{"compound": "diamond-cubic Ge", "space_group": "Fd-3m", "system": "S on Ge's site next to interstitial O, at the measured lattice, charge +1, spin 1/2, about C1 symmetry, nucleus: Ge with 3 Ge at 2.43 to 2.45 Å, with the most spin", "method": "r²SCAN on HSE06 geometries", "remark": "the isotropic part lacks core polarization", "⁷³Ge isotropic HF parameter a [MHz]": -162, "⁷³Ge anisotropic hf coupling A_aniso (A∥ = A_iso + 2A_aniso) [MHz]": -19.7}
{"compound": "rutile GeO2", "space_group": "P42/mnm", "system": "Tc on Ge's site, charge -1, spin 1, about D2h symmetry, nucleus: Ge with 6 O at 1.85 to 1.93 Å, 3.42 Å from the atom with the most spin, mean of 4 alike", "method": "PBEsol on HSE06 geometries", "remark": "rough, as it's sensitive to the k-mesh; the isotropic part lacks core polarization", "⁷³Ge isotropic HF parameter a [MHz]": 13.1, "⁷³Ge anisotropic hf coupling A_aniso (A∥ = A_iso + 2A_aniso) [MHz]": -0.06}